At the r2SCAN+rVV10 level, a free-standing (110) film of 8 cation layers cut from monoclinic (P21/c) HfO2 (in-plane lattice relaxed, with areas as cut, bare) (remark: this method missed its lab check) shows a change from the bulk in the spacing between cation layers 1 and 2 (counted from the surface, mean of both faces) of -17.3 %, a change from the bulk in the spacing between cation layers 2 and 3 (counted from the surface, mean of both faces) of 7.2 %, a change from the bulk in the spacing between cation layers 3 and 4 (counted from the surface, mean of both faces) of -5.0 % and a change from the bulk in the spacing between cation layers 4 and 5 (counted from the surface, mean of both faces) of 2.8 %.
At the r2SCAN+rVV10 level, a neutral N atom on C's site in H-covered diamond(001)-2×1 (in-plane supercell area 1.01 nm²) (remark: a carrier lies partly on the slab's underside; its electronic state is in doubt) shows a mean length of the N atom's bonds to the host (in the top atomic layer) of 1.56 Å and a mean length of the N atom's bonds to the host (in the fourth atomic layer (under a dimer row)) of 1.53 Å.
According to PW6B95-D3(BJ)//ωB97X-D3(BJ), the gas-phase abstraction reaction of WO2Cl2 with CH3 to give WO2Cl and CH3Cl (remark: the same calculation in ωB97M-V missed its lab check on transition metals' reaction enthalpies; strong spin-orbit coupling is left out) has a reaction enthalpy at 298 K of 90.8 kJ/mol.
According to LAK on r2SCAN geometries, an O atom (bonded to 3 In and 1 Ga; 2.96 Å from the defect) at an O vacancy holding one H (charge +1; as H on metal; the missing O was bonded to 3 In and 1 Zn; nearest metals Zn at 1.9 Å, In at 2.2 Å, In at 2.3 Å, In at 2.7 Å and Zn at 3.6 Å) in amorphous In-Ga-Zn oxide (In:Ga:Zn = 1:1:2) (remark: such values missed their lab check; a learned potential made the glass; includes a lasting rearrangement of the glass) has a quadrupole coupling C_Q of ¹⁷O of 1.83 MHz.
At the r2SCAN+rVV10 level, monoclinic Hf0.5Zr0.5O2 of space group P21/c doped with Y (3.12% of cation sites) and Ga (3.12% of cation sites), compensated by vacancies on 1.56% of O sites (no applied stress, one SQS realization with cell contents Hf15Zr15YGaO63) shows a mean static permittivity (at fixed strain) of 18.5, a lowest principal static permittivity (at fixed strain) of 15.8, a middle principal static permittivity (at fixed strain) of 19.4 and a highest principal static permittivity (at fixed strain) of 20.4.
At the HSE06 on r2SCAN geometries level, mode I cleavage on (311) in magnesium aluminate in Fd-3m (spinel structure, a cut that shares one atomic plane's atoms between the two sides, with O outermost on both sides) (remark: not checked against measurements; may depend on the slab's thickness) shows a relaxed work of separation (both faces together, in the 1×1 cell) of 3.86 J/m².
According to HSE06 on r2SCAN+rVV10 geometries, calcium-doped Hf0.5Zr0.5O2, monoclinic P21/c polymorph, 3.12% cation-site substitution, 1.56% of O sites vacant as compensation (no applied stress, one SQS realization with cell contents Zr16Hf15CaO63) (remark: not checked against measurements) has an energy relative to the polar Pca21 phase of -59.7 meV per formula unit.
At the DFT-r2SCAN level, an O atom (bonded to 2 In and 2 Zn at 1.99 to 2.40 Å) in amorphous InGaZnO4 with a low mass density of 4.75 g cm⁻³ (no defects, quench #5) (remark: such values missed their lab check; a learned potential made the glass) shows a quadrupole coupling C_Q of ¹⁷O of 2.85 MHz and a field-gradient asymmetry η of 0.55.
At the r2SCAN+rVV10+SOC level, free-standing h-BN monolayer with an Y adatom (remark: the conduction band edge is a weakly bound state; such values missed their lab check) shows a transition level below conduction band (+2/+1) of 6.32 eV and a transition level below conduction band (+1/0) of 3.09 eV.
At the transition-state theory on r2SCAN+rVV10 level, the reaction C4H10O3P* + H2O → BuPO3H2 + OH* at a full inhibitor layer of butylphosphonic acid (bound by BuPO3H2 + OH* → PC4H10O3* + H2O; 5.6 per nm²) on Cu2O(100) surface bearing 5.6 bridging OH groups per nm², representing the native oxide of copper (in-plane cell area 1.43 nm², pressure of the gas 10 Pa) (remark: this method missed its lab check on layers' densities and losses; a higher saddle may lie on the way) shows a log10 of the net rate per site in s⁻¹, ignoring competing reactions (150 °C) of -12.5, a log10 of the net rate per site in s⁻¹, ignoring competing reactions (250 °C) of -10.0, a log10 of the net rate per site in s⁻¹, ignoring competing reactions (350 °C) of -8.2 and a log10 of the net rate per site in s⁻¹, ignoring competing reactions (450 °C) of -7.0.
At the r2SCAN+rVV10 level, single Mo atom on suspended pristine single-layer h-BN, 4% biaxial tension applied (at its adsorption site) (remark: this method missed its lab check) shows a distance from the sheet's mid-plane of 2.88 Å.
According to DFT-r2SCAN, an O atom (bonded to 1 In and 2 Ga; 3.37 Å from the defect) at interstitial H (charge -1; as a hydroxyl; nearest metals In at 2.5 Å, In at 2.6 Å, In at 2.6 Å, Ga at 2.9 Å and In at 3.0 Å) in amorphous oxide with a metal composition of In:Ga:Zn = 1:2:1 (remark: such values missed their lab check; a learned potential made the glass; it may ionize in a larger cell; metals trap two of the electrons, and in HSE06 such forms are almost never as stable as charge +1; includes a lasting rearrangement of the glass) has a quadrupole coupling C_Q of ¹⁷O of -4.29 MHz and a field-gradient asymmetry η of 0.87.
According to r2SCAN+rVV10, a free-standing (010) film of 6 cation layers cut from antipolar orthorhombic (Pbca) ZrO2 (indexed on a 10.1 × 5.3 × 5.1 Å cell, at +1.5% biaxial strain, bare) (remark: not checked against measurements) has a mean cation Bader charge in cation layer 1 (counted from the surface, mean of both faces) of 2.60 e, a mean cation Bader charge in cation layer 2 (counted from the surface, mean of both faces) of 2.68 e and a mean cation Bader charge in cation layer 3 (counted from the surface, mean of both faces) of 2.68 e.
According to RPBE//r2SCAN+rVV10, the reaction N-H* + SiMe2(NMe2)2 → N-SiMe2(NMe2)* + HNMe2 (first ligand exchange) on β-Si3N4(0001) bearing 6.0 NH2 groups and 6.0 NH groups per nm² (in-plane supercell area 1.50 nm²) (remark: r2SCAN+rVV10 missed its lab check on barriers) has an activation barrier (from the adsorbed state) of 2.28 eV, a transition-state energy (relative to the separated reactants) of 2.59 eV, a reverse barrier (from the adsorbed products) of 2.03 eV and an overall barrier (largest rise from any state to a later one, desorption included) of 2.75 eV.
At the r2SCAN + a Boltzmann size-effect model level, Au3Zr in Pmmn ((001) top surface, in-plane current perpendicular to [100], single crystal, fully diffuse surfaces, setting with a < b) (remark: not checked against measurements; its bulk resistivity comes from a calculation that missed its lab check) shows a square-wire resistivity at 295 K (5 nm wide) of 36.5 μΩ cm, a square-wire resistivity at 295 K (10 nm wide) of 28.0 μΩ cm and a square-wire resistivity at 295 K (20 nm wide) of 23.8 μΩ cm.
According to transition-state theory on optB88-vdW//r2SCAN+rVV10, the reaction HCOOH → O2CH* + H* (by O-H scission) on bare W(110) (1.13 nm² cell, gas at 10 Pa) (remark: r2SCAN+rVV10 missed its lab check on sticking probabilities; with estimated vibrations) has a log10 of the rate constant of the reaction from the adsorbed state in s⁻¹ (250 °C) of 7.1.